Simulation summary

[LAK on r²SCAN geometries] amorphous InGaZnO4, O atom (bonded to 2 Ga and 1 Zn; 3.40 Å from the defect) at an O vacancy holding one H (charge -1; as H on metal; the missing O was bonded to 2 In, 1 Ga and 1 Zn; nearest metals Zn at 1.6 Å, Ga at 2.2 Å, In at 2.4 Å, Ga at 3.1 Å and In at 3.3 Å) (remark: such values missed their lab check; a learned potential made the glass; metals trap two of the electrons, and in HSE06 such forms are almost never as stable as charge +1): ¹⁷O NMR quadrupolar coupling parameter C_Q = 3.63 MHz
[ωB97M-V/SMD//B3LYP-D4] aqueous-phase reaction of HF and H3O⁺ with the Si cluster model Si(SiH3)F2-SiH3 that breaks the Si–Si bond, associative mechanism, 3 additional explicit waters, preformed etchant complex at 1 mol/L (remark: this method missed its lab check): overall free-energy barrier ΔG‡ (25 °C, largest climb from the reactants or any earlier minimum) = 107.1 kJ mol⁻¹, per-bond log10 TST rate (rate in s⁻¹) for 1 M preassociated etchant at T = 25 °C = -6.0
[DFT (r2SCAN)] Al in Fm-3m, cleavage through a sheet of Mn on Al sites in the (111) plane, 1 Mn per 4 primitive in-plane unit cells (planar density 3.63 × 10¹⁴ cm⁻²), electrically neutral cell, fracture plane between layers 2.30 Å apart, Mn inside the crystal before fracture: Mn Bader charge = -0.24 e, nearest Mn–Al separation = 2.778 angstrom, μ(Mn) = 3.34 μB, out-of-plane expansion at the sheet = -0.06 angstrom
[rev-vdW-DF2] *SiH3N(CH3)2 → *N(CH3)2 + *SiH3 on the Si-terminated (110) facet of Mo3Si (remark: this method missed its lab check; the barrier may be too low, as DFT didn't follow the whole path): E_TS − E_IS, with the adsorbed reactant as initial state = 1.54 eV, apparent activation energy relative to the gas-phase reactant = -0.73 eV
[rev-vdW-DF2//r²SCAN+rVV10] bare Ru(0001), reaction EtI → I* + C2H5* (EtI = iodoethane), 1.01 nm² cell (remark: r2SCAN+rVV10 missed its lab check on barriers; its electronic state is in doubt): E_TS − E_IS, with the adsorbed state as initial state (IS) = 0.19 eV, ΔE_TS (vs. separated reactants) = -1.21 eV
[optB88-vdW//rev-vdW-DF2] AlH(N(CH3)2) adsorbed on Al-terminated γ-TiAl(110) (remark: the same calculation in rev-vdW-DF2 missed its lab check): formation energy referenced to solid Al and gas-phase CH4, NH3 and H2 = 0.05 eV
[transition-state theory on optB88-vdW//r²SCAN+rVV10] amorphous Si3N4 with 4.3 NH2 and 4.3 NH per nm², tetrakis(dimethylamido)hafnium adsorbed on a full inhibitor layer of dichlorodimethylsilane (bound by SiMe2Cl2 + H* → SiC2H6Cl* + HCl; 2.6 per nm²), 1.16 nm² cell (remark: not checked against measurements; one patch of a glass that a learned potential made; the slab has a lower form; with estimated vibrations): activation energy of non-dissociative desorption at 250 °C (Arrhenius) = 0.91 eV, base-10 logarithm of the rate constant for desorption of the intact molecule in s⁻¹ at 150 °C = 8.2, base-10 logarithm of the rate constant for desorption of the intact molecule in s⁻¹ at 250 °C = 10.3, base-10 logarithm of the rate constant for desorption of the intact molecule in s⁻¹ at 350 °C = 11.7
[r²SCAN+rVV10] a-Al2O3 with a surface OH coverage of 7.2 per nm², MoO2Cl2 adsorbed on a full inhibitor layer of butylphosphonic acid (bound by BuPO3H2 + OH* → PC4H10O3* + H2O; 5.4 per nm²), in-plane cell area 1.11 nm² (remark: one patch of a glass that a learned potential made; the reference layer relaxed to a lower form; the slab has a lower form): shortest molybdenum–hydrogen distance, from the molecule to an inhibitor = 2.92 angstrom, height of the precursor Mo atom above the topmost heavy atom of the undisturbed layer = -1.2 angstrom, net Bader charge of the adsorbed molecule = -0.01 e